Computed values

Crystal  Symmetry  Functional  Density of states within about 0.2 eV of the Fermi level [states/eV per atom]  Mean Fermi velocity [10⁵ m/s]
ZrNb  P4/nmm  HSE03  1.197  4.079